DFT results

Na2Li4PSb (Pmm2)
functional: QSGW
calculated Eg^dir: 1.805 eV

ordered Ge0.25Si0.75 (P-4m2, tetragonal), under biaxial strain of -0.75% in the (001) plane
functional: Tersoff (force field)
strain energy Es: 1.077 meV atom⁻¹
mean in-plane stress (negative in compression): -1.119 GPa

quartz-type AlAsO4, under biaxial strain of +0.75% in the (0001) plane
functional: HSE06+BSE
lowest direct exciton binding energy: 1.526 eV
E_opt (first bright exciton): 5.260 eV
real part of the complex refractive index at 589 nm with excitonic effects: 1.655
lab value: unstrained AlAsO4 (trigonal, P3121): refractive index = 1.596 (at 589.6 nm)

CsSrCO3F (P-6m2)
functional: GAM
electron band mass: 0.53 m0